First-principles data

Crystal  Symmetry  System  Theory  Remark  ΔE without ZPE vs. the lowest-energy r2SCAN site (O next to 2 Al and 2 Ni) [eV]
AlNi  #221  O at an interstitial site (O_i), another low site, O next to 3 Al and 2 Ni, 1.47 Å from the nearest ideal Ni site  PBEsol on rescaled r2SCAN geometries  not checked against measurements  0.04